Calculated properties

At the r²SCAN level, the (103) surface of Tl3InSb2Te2Se4 [P2/m] shows a surface formation energy of 0.22 J/m^2.
At the r²SCAN level, the (100) surface of Zr3Ni2AlN [Fd-3m] (no spin) shows a surface formation energy of 2.27 J/m^2.
At the r²SCAN level, the Pt₃Si₂ (111̄) surface [P2₁/m, monoclinic] shows a surface formation energy of 1.11 J/m^2.
According to r²SCAN, the (210) surface of LiNiAl2 [Fm-3m] (no spin) has a surface formation energy of 1.54 J/m^2.
At the r2SCAN+rVV10 level, the Li₂HgTe₂ (110) surface [Fdd2, orthorhombic] shows a surface formation energy of 0.31 J/m^2.
According to r²SCAN, the Tb₅O₄F₇ (131) surface [Aem2, orthorhombic] has a surface formation energy of 1.13 J/m^2.
According to r2SCAN+D4, the omega-phase zirconium (112̄1) surface has a surface formation energy of 1.98 J/m^2. Experiment gives Zr (α (hcp), P63/mmc) a mean surface energy of 1.9 J/m².
At the r²SCAN level, the HfTa₂As₂Se (101̄2) surface [P6̄m2, hexagonal] shows a surface formation energy of 1.51 J/m^2.
At the r²SCAN level, the Ba₂CaZn₂As₂F₄ (105) surface [I4/mmm, tetragonal] shows a surface formation energy of 0.46 J/m^2.
At the r²SCAN level, the NaGeN (112̄0) surface [P6₃mc, hexagonal] shows a surface formation energy of 0.66 J/m^2.
According to r²SCAN, the (011) surface plane of Sc₂O₃ (scandium(III) oxide) [Pna2₁, orthorhombic] has a surface formation energy of 1.45 J/m^2.
According to r²SCAN, the KBa₃AgHgSb₂ (010) surface [Pmm2, orthorhombic] has a surface formation energy of 0.42 J/m^2.
At the r²SCAN level, the AlB2-type magnesium diboride (101̄1) surface [P6/mmm, hexagonal] shows a surface formation energy of 1.89 J/m^2.
According to r²SCAN, the Cs₈Te (100) surface [I4/m, tetragonal] (remark: perhaps lowered by a distortion) has a surface formation energy of 0.07 J/m^2.
According to r²SCAN, the Ba₂YBiO₆ (112) surface [C2/m, monoclinic] has a surface formation energy of 1.15 J/m^2.
According to r²SCAN, the Hf₃Ge (101) surface [P4₂/n, tetragonal] has a surface formation energy of 2.02 J/m^2.
According to r²SCAN, the (110) surface plane of CaTa₂O₆ (calcium metatantalate) [Pbcn, orthorhombic] has a surface formation energy of 1.11 J/m^2.
According to r²SCAN, the SrYAlTiO₆ (112̄0) surface [R3, rhombohedral] has a surface formation energy of 1.37 J/m^2.
At the r²SCAN level, the LiPtAl₂ (221) surface [Fm3̄m, cubic] shows a surface formation energy of 1.32 J/m^2.
According to r²SCAN, the GaSI₇ (010) surface [Pc, monoclinic] has a surface formation energy of 0.07 J/m^2.
According to r²SCAN, the NaZn₉Ga₂ (210) surface [I4₁/amd, tetragonal] has a surface formation energy of 0.71 J/m^2.
At the r²SCAN level, the VB₃ (112̄3) surface [R3̄m, rhombohedral] shows a surface formation energy of 2.50 J/m^2.
According to r²SCAN, the Ac₂ThSc₃Bi₄Sb₂ (131) surface [C2/m, monoclinic] has a surface formation energy of 0.52 J/m^2.
According to r2SCAN+rVV10, the Ge₂Te₃ (011̄8) surface [R3̄m, rhombohedral] has a surface formation energy of 0.33 J/m^2.